First-principles data

| Formula | Symmetry | Functional | Conduction-band effective mass [m₀] |
|---|---|---|---|
| GaAl2F9 | P-3m1, No. 164 | DFT-PBE | 0.57 |